First-principles data

[ωB97M-V/SMD//B3LYP-D4 with no outer waters] aqueous [RuF3(OH)(H2O)2] complex, S = 1 state in an octahedral environment: IAO-derived charge on the ruthenium atom = 1.81 e, mean IAO partial charge on the F ligands = -0.60 e, ⟨q_IAO⟩ of the H₂O ligands = 0.20 e, IAO fragment charge of the hydroxido ligand = -0.41 e, IAO partial charge of the most positively charged hydrogen atom = 0.454 e, Ru spin population = 1.64
[r2SCAN+rVV10] methylated a-SiO2 slab modeling SiOCH, bearing 2.8 Si-CH3 groups and 1.4 OH groups per nm², inhibitor layer of hexamethyldisilazane (bound by SiMe3(NHSiMe3) + H* → SiC3H9* + SiC3H11N), cell footprint 1.45 nm² (remark: this method missed its lab check on layers' densities and losses; another form might fill its gaps; one patch of a glass that a learned potential made; the slab may have a lower form): incremental reaction energy per molecule from 0 to 0.7 molecules per nm² = -0.82 eV, incremental reaction energy per molecule from 0.7 to 1.4 molecules per nm² = 0.40 eV
[LDA] zinc blende Al0.67Sc0.33N with Ga on 50% of the cation sites, stress-free, one quasi-random Ga24Sc16Al8N48 cell (remark: not checked against measurements): ΔE relative to wurtzite = 64.5 meV per formula unit
[transition-state theory on r2SCAN+rVV10] AlN(0001) with 75% of the surface Al atoms bearing NH2 and 25% bearing NH3, reaction N-H* + MoOF4 → N-MoOF3* + HF, in-plane cell area 1.00 nm², pressure of the gas 10 Pa (remark: this method missed its lab check on sticking probabilities; an unconfirmed saddle; other bonds change too; the polar slab has an unscreened field; the saddle may be that of another motion; with estimated vibrations): common logarithm of the rate coefficient for the reverse process (per second) at 250 °C = 3.3, log10 of the reaction probability per surface collision at 250 °C = -1.4